DFT results

Crystal, System, Method, Remark, Formation energy at the electrode's Fermi level (against O2 molecules and N2 molecules) [eV]
O on N's site in a stack of amorphous HfO2 between TiN(001) electrodes with 5.2 more O per nm², "in the interfacial atomic layer of the electrode at interface 1, 1 Hf and 5 Ti nearest neighbours, areal density 8.6×10¹³ cm⁻²", HSE06 hybrid DFT, one site in one model; not checked against measurements, -2.29